The reaction O-H* + SiMe3(NEt2) → O-SiMe3* + HNEt2 (first ligand exchange) on amorphous SiO2 surface with an OH density of 4.1 nm⁻² (1.45 nm² surface cell) was studied in ωB97M-V//r²SCAN+rVV10 with a CCSD(T) cluster correction (remark: not checked against measurements; one patch of a glass that a learned potential made; the reference surface relaxed to a lower form), where its E_ads before reaction (negative = bound) equals -1.03 eV, its reaction energy after desorption of the gaseous product, relative to the separated reactants equals -1.00 eV, its energy of reaction from isolated reactants to adsorbed products, before any product desorbs equals -1.61 eV and its energy of desorption of the gaseous product equals 0.61 eV.

The reaction H(g) + F* → HF(g) (abstraction by a radical) at a surface Si atom on 4H-SiC(0001), otherwise H-terminated (with an H-terminated Si neighbour, 0.98 nm² supercell) was studied in rev-vdW-DF2//r²SCAN+rVV10 (remark: not checked against measurements), where its E_ads before reaction (negative = bound) equals -0.06 eV, its reaction energy after desorption of the gaseous product, relative to the separated reactants equals 0.44 eV, its energy of reaction from isolated reactants to adsorbed products, before any product desorbs equals 0.32 eV and its energy of desorption of the gaseous product equals 0.11 eV.

Within HSE06-D3(BJ)//r²SCAN+rVV10 with a ωB97M-V cluster correction, the reaction SiH2Cl2(g) → SiH2Cl* + Cl* (dissociative adsorption) at two bonded surface atoms (bare Ge and bare Ge) on Si(110) with H termination away from the reaction site (1.25 nm² surface cell) (remark: not checked against measurements) is found to have an E_ads before reaction (negative = bound) of -0.48 eV and a ΔE_rxn from the separated reactants to the product of -1.76 eV.

The etch step (*Si)2SiBr2 + HBr(g) → (*Si)SiBr3 + *SiH (HBr breaking the Si-Si back bond; once the site has reacted with 1 HBr) on Si(100) 2×1 with both atoms of every dimer bearing one Br (1.18 nm² surface cell) was studied in RPBE//r²SCAN+rVV10 (remark: not checked against measurements; includes the strain of a crowded layer), where its E_ads before reaction (negative = bound) equals 0.06 eV and its ΔE from the separated reactants to the product equals 0.73 eV.

The ligand transfer O* + SOCl2 → O-SOCl* + Cl*, which hands Cl to a top Ti atom (originally bonded to 5 O) on bare anatase TiO2(101) (1.55 nm² cell) was studied in r²SCAN+rVV10 (remark: not checked against measurements), where its E_ads before reaction (negative = bound) equals -0.82 eV, its ΔE from the separated reactants to the product equals -1.35 eV and its best-site reaction energy, ΔE_r, with the separated reactants as the zero of energy equals -2.00 eV.

The etch step NF3(g) → F (on 1 Si) + NF2 (near the surface, with no covalent bond to it) (NF3 breaking its N-F bond) on bare CoSi2(111), ending in a Si-Co-Si trilayer (1.10 nm² cell) was studied in r²SCAN+rVV10 (remark: not checked against measurements), where its E_ads before reaction (negative = bound) equals -0.16 eV.

The etch step NF3(g) → 2 F (each on 1 Hf) + NF (on 1 O) (NF3 breaking its N-F bond) on adsorbate-free amorphous HfO2 (1.19 nm² surface cell) was studied in HSE06-D3(BJ)//r²SCAN+rVV10 (remark: not checked against measurements; one patch of a glass that a learned potential made), where its E_ads before reaction (negative = bound) equals -0.47 eV and its ΔE from the separated reactants to the product equals -4.85 eV.

The ligand transfer F* + SOCl2 → Cl* + SOFCl, which hands Cl to a top In atom (originally bonded to 3 O and 3 F) on fluorinated (111)-oriented slab of bixbyite In2O3 with 3.4 × 10¹⁴ fluorine atoms per cm² (1.78 nm² surface cell) was studied in ωB97M-V//r²SCAN+rVV10 (remark: not checked against measurements), where its E_ads before reaction (negative = bound) equals -0.98 eV, its energy of reaction from the isolated reactants to the adsorbed products, without desorption equals 0.15 eV and its net reaction energy including product desorption, relative to the separated reactants, for the lowest-energy surface form found equals -0.59 eV.

The etch step HF(g) → F (on 1 In and 1 Zn) + H (on 1 O) (HF splitting its H-F bond, starting over In and O) on adsorbate-free amorphous InGaZnO4 (1.16 nm² surface cell) was studied in ωB97M-V//r²SCAN+rVV10 (remark: not checked against measurements; one patch of a glass that a learned potential made), where its E_ads before reaction (negative = bound) equals -0.79 eV and its ΔE from the separated reactants to the product equals -1.70 eV.

The etch step HCl(g) → Cl (on 3 W) + H (on 1 O) (HCl splitting its H-Cl bond, starting over W and O) on W(110), with half a layer of O in threefold hollows (2×1) (1.13 nm² cell) was studied in rev-vdW-DF2//r²SCAN+rVV10 (remark: not checked against measurements), where its E_ads before reaction (negative = bound) equals -0.28 eV and its ΔE from the separated reactants to the product equals -1.03 eV.

Within HSE06-D3(BJ)//r²SCAN+rVV10, the reaction AlCH3(g) + NH2* → NH(AlH(CH3))* (insertion in a surface bond) at a surface Ga atom on H-terminated GaN(0001) apart from the reaction site (0.75 ML H coverage, H on an adjacent Ga, 1.05 nm² surface cell) (remark: not checked against measurements; the surface rearranged as it relaxed) is found to have an E_ads before reaction (negative = bound) of -3.91 eV and a ΔE_rxn from the separated reactants to the product of -3.46 eV.

Within r²SCAN+rVV10, the reaction H2S(g) → SH* + H* (dissociative adsorption) at the two atoms of one dimer (bare As and bare As) on clean GaAs(001) with the β2(2×4) reconstruction (for a top dimer in a 2.55 nm² periodic cell) (remark: not checked against measurements; the adsorbed state is at another site) is found to have an E_ads before reaction (negative = bound) of -0.78 eV.

The reaction Si2H6(g) → Si2H5* + H* (dissociative adsorption) at the two atoms of one dimer (bare Si and bare Si) on clean Si0.75Ge0.25(001)-2×1, strained to the lattice of Si (−1.0%) (2.36 nm² cell) was studied in rev-vdW-DF2//r²SCAN+rVV10 (remark: not checked against measurements; one random arrangement of the alloy), where its E_ads before reaction (negative = bound) equals -0.55 eV and its ΔE_rxn from the separated reactants to the product equals -2.22 eV.

The ligand transfer F* + TiCl4 → Cl* + TiFCl3, which hands Cl to a top Ga atom (originally bonded to 3 F and 2 O; already with 1 Cl in place of as many F) on fluorinated (010)-oriented beta-phase Ga2O3, fluorine areal density 11.6×10¹⁴ cm⁻² (1.37 nm² surface cell) was studied in RPBE//r²SCAN+rVV10 (remark: not checked against measurements; the surface is metastable, as it has a lower form), where its E_ads before reaction (negative = bound) equals 0.10 eV and its energy of reaction from the isolated reactants to the adsorbed products, without desorption equals 0.93 eV.

Within HSE06-D3(BJ)//r²SCAN+rVV10, the etch step (*N)2(*NH)SiF + CHF3(g) → (*N)2SiF2 + *NH(CHF2) (CHF3 breaking the Si-N back bond (to *NH)) on (0001) surface of β-Si3N4 with 6.0 NH2 nm⁻² and 6.0 NH nm⁻² (1.50 nm² surface cell) (remark: not checked against measurements) is found to have an E_ads before reaction (negative = bound) of -0.31 eV and a ΔE from the separated reactants to the product of 2.99 eV.

The reaction SnH4(g) → SnH3* + H* (dissociative adsorption) at two bonded surface atoms (bare Ge and bare Ge) on Ge(110) with H termination away from the reaction site (1.36 nm² surface cell) was studied in rev-vdW-DF2//r²SCAN+rVV10 (remark: not checked against measurements), where its E_ads before reaction (negative = bound) equals -0.37 eV and its ΔE_rxn from the separated reactants to the product equals -1.57 eV.